Formula & Space group & System & Method & Remark & Result \\
\hline
VGaFe$_2$ & P4/mmm & lattice fixed to that of VGaRu$_2$ & PBEsol & doubtful; without LO-TO splitting & highest-frequency Γ mode without LO–TO splitting 240 cm^-1 \\
Ba₃AsBr₃ & Pm3̄m & - & r2SCAN+D3(BJ) & - & electron band mass 0.41 m_0 \\
SrSc$_2$ZrO$_6$ & P$\bar{3}$m1 & - & PET-OMat-S (machine-learned potential) & without LO-TO splitting & highest-frequency Γ mode without LO–TO splitting 807 cm^-1 \\
BaPbTe2 & R3m & - & PET-MAD-S 1.6 (machine-learned potential) & - & G$_H$ 17.91 GPa; aggregate Young's modulus Y (VRH) 45.61 GPa; C$_{11}$ 50.54 GPa; C$_{12}$ 21.15 GPa; C$_{13}$ 24.48 GPa; C$_{33}$ 63.13 GPa \\